HSE06 gives a neutral S vacancy (site 3 of 5) in Mg2Zn4S5Se (Cm) (36-atom cell, from the pure elements) (remark: doubtful: it includes the strain energy of another functional's geometry) a formation energy E_f of 3.91 eV. HSE06 gives a neutral vacant O site (Va_O) (site 3 of 5) in Lu2Si2O7 (P21/m) (44-atom cell, chemical potentials of the pure elements) a formation energy E_f of 5.73 eV. SevenNet-0 (machine-learned potential) gives a neutral vacant Zn site (Va_Zn) (site 1 of 2) in ordered Cd0.25Zn0.75O (R-3m) (32-atom cell, chemical potentials of the pure elements) a formation energy E_f of 3.89 eV. HSE06 predicts that a neutral vacant Zn site (Va_Zn) in IrZnGa (P-62m) (27-atom cell, chemical potentials of the pure elements) (remark: doubtful: it includes the strain energy of another functional's geometry) has a formation energy E_f of 1.75 eV. r2SCAN predicts that neutral antisite Si on the Te sublattice (Si_Te) (site 2 of 2) in Y6SiTe3S2 (C2/m) (36-atom cell, chemical potentials of the pure elements) has a formation energy E_f of 1.55 eV. LDA gives a neutral vacant Ge site (Va_Ge) (7-fold site) in Ru3Ge7 (Im-3m) (Ge-rich limit, 40-atom supercell) (remark: doubtful: it includes the strain energy of another functional's geometry) a formation energy E_f of 2.63 eV. r2SCAN predicts that a neutral Ru vacancy in CaRuB (P4/nmm) (24-atom cell, from the pure elements) has a formation energy E_f of 2.83 eV. HSE06 predicts that a neutral vacant Fe site (Va_Fe) in FeGaAl (I4mm) (27-atom cell, chemical potentials of the pure elements) (remark: doubtful: it includes the strain energy of another functional's geometry) has a formation energy E_f of 1.05 eV. MACE-MPA-0 (machine-learned potential) gives a neutral vacant Cu site (Va_Cu) (5-fold site) in La2PdCu3Ge4 (P-4m2) (30-atom cell, chemical potentials of the pure elements) a formation energy E_f of 0.68 eV. r2SCAN gives neutral Cu at an interstitial site (Cu_i) in Ge2Si5C5Sn2 (R3m) (42-atom cell, chemical potentials of the pure elements) a formation energy E_f of 1.92 eV. PBEsol gives a neutral vacant Rh site (Va_Rh) (5-fold site) in Sr2Rh3PtGa4 (P-4m2) (30-atom cell, chemical potentials of the pure elements) a formation energy E_f of 1.43 eV. r2SCAN gives neutral antisite Au on the Ta sublattice (Au_Ta) (site 1 of 2) in Ta4AuC2P (P-6m2) (32-atom cell, chemical potentials of the pure elements) a formation energy E_f of 5.49 eV. PET-OMAD-S (machine-learned potential) predicts that neutral antisite Sc on the Ir sublattice (Sc_Ir) (site 3 of 3) in Sc6Ir5Pt (Cmmm) (36-atom cell, chemical potentials of the pure elements) has a formation energy E_f of 2.09 eV. HSE06 gives a neutral vacant Al site (Va_Al) (site 6 of 6) in InAl6Sb7 (R3m) (42-atom cell, chemical potentials of the pure elements) (remark: doubtful: it includes the strain energy of another functional's geometry) a formation energy E_f of 3.50 eV. r2SCAN gives a neutral vacant In site (Va_In) in Ni9InSn2 (P4/mmm) (48-atom cell, chemical potentials of the pure elements) a formation energy E_f of 2.71 eV. r2SCAN gives a neutral vacant Ru site (Va_Ru) in RuCo2CuAl4 (P4/mmm) (32-atom cell, chemical potentials of the pure elements) a formation energy E_f of 2.14 eV. LDA predicts that a neutral vacant Cs site (Va_Cs) in CsIrS2 (P63/mmc) (32-atom cell, chemical potentials of the pure elements) (remark: doubtful: it includes the strain energy of another functional's geometry) has a formation energy E_f of 2.09 eV. PET-OMat-S (machine-learned potential) predicts that a neutral vacant As site (Va_As) (site 1 of 2) in GaAl2N2As (P3m1) (48-atom cell, chemical potentials of the pure elements) has a formation energy E_f of -1.00 eV. LDA gives a neutral Al-on-Au antisite (next to 4 Al, 6 Au, 3 Mg and 1 Sc) in MgScAu4Al2 (R-3m) (32-atom cell, from the pure elements) (remark: doubtful: it includes the strain energy of another functional's geometry) a formation energy E_f of 0.73 eV. r2SCAN predicts that neutral antisite Ca on the Ga sublattice (Ca_Ga) in CaV2Ga4 (I4/mmm) (28-atom cell, chemical potentials of the pure elements) has a formation energy E_f of 3.23 eV. PBEsol gives a neutral vacant Sn site (Va_Sn) in La5Ag2Sn (I4/mcm) (32-atom cell, chemical potentials of the pure elements) a formation energy E_f of 2.87 eV. PBEsol predicts that a neutral native Cl interstitial (Cl_i) in Rb2NaIrCl6 (I4/m) (30-atom cell, chemical potentials of the pure elements) has a formation energy E_f of 0.96 eV. r2SCAN gives neutral antisite Hg on the Se sublattice (Hg_Se) in HgZn2SSe2 (I-4m2) (30-atom cell, chemical potentials of the pure elements) a formation energy E_f of 2.40 eV. SOGGA11 predicts that a neutral native Cu interstitial (Cu_i) in BaCu2O3 (Cmmm) (36-atom cell, chemical potentials of the pure elements) (remark: doubtful: it includes the strain energy of another functional's geometry) has a formation energy E_f of 1.12 eV.